DFT results

In5AlAs3P3 [P3m1] / vdW-DF3-opt2 / formation enthalpy: -0.23 eV/atom
MgZn₃Se₃Te [Pmm2] / HSE06 hybrid DFT / formation enthalpy: -0.93 eV/atom
Hf₂Mo intermetallic [I4/mmm] / optB88-vdW (remark: doubtful: it includes the strain energy of another functional's geometry) / formation enthalpy: -0.03 eV/atom
barium aluminum gallium telluride (Ba₂AlGa₃Te₈) [P4̄2m] / r2SCAN+rVV10 (remark: doubtful: it includes the strain energy of another functional's geometry) / formation enthalpy: -0.96 eV/atom
Ga4S4TeSe [Imm2] / MACE-MPA-0+D3(BJ) (machine-learned potential) / formation enthalpy: -0.66 eV/atom
Zr2MoAu [P4/mmm] / PET-OMAD-S (machine-learned potential) / formation enthalpy: -0.37 eV/atom
CsNa4H5 [C2/m] / PET-MAD-S 1.6 (machine-learned potential) / formation enthalpy: -0.20 eV/atom
OsGaOCl₄ [C2/m] / r2SCAN+rVV10 / formation enthalpy: -0.87 eV/atom
Sr₃CaLi₂ intermetallic [P4/mmm] / r2SCAN meta-GGA / formation enthalpy: 0.01 eV/atom
C49 titanium disilicide [Cmcm] / r2SCAN+D3(BJ) / formation enthalpy: -0.61 eV/atom [expt.: TiSi2 (Fddd): formation enthalpy -42.9 kcal/mol (298 K)]
MgLa2SiO6 [R-3] / r2SCAN meta-GGA / formation enthalpy: -3.44 eV/atom
SnHgTeSe [Cm] / HSE06 hybrid DFT / formation enthalpy: -0.22 eV/atom